HSE06 run on N on O's site with added H near the interface of amorphous SiO2 on amorphous InGaZnO4 (model 2), 3.5 Å into the amorphous InGaZnO4 from interface 2 (remark: one site in one model; the passivant doesn't stay bonded at the defect; includes a wider rearrangement of the stack; an unsure charge correction; its depth differs with its charge; this method missed its lab check) finished: thermodynamic transition level ε(+6/+4) relative to the valence band maximum of amorphous InGaZnO4 = 1.06 eV, thermodynamic transition level ε(+4/0) relative to the valence band maximum of amorphous InGaZnO4 = 1.13 eV
TASK run on O vacancy next to 2 substitutional N on 2 neighboring O sites, near the interface of amorphous Al2O3 on amorphous InGaZnO4, z = 2.4 Å into amorphous InGaZnO4, with z = 0 at interface 1 (remark: one site in one model; involves a charge at which two N have bonded as N2 or its anion; a nearby site is lower; a lower state of another sort isn't counted; the defect moves or rebonds away from this site; includes a wider rearrangement of the stack; the same calculation in HSE06 missed its lab check) finished: thermodynamic transition level ε(+5/+4) relative to the valence band maximum of amorphous InGaZnO4 = 1.47 eV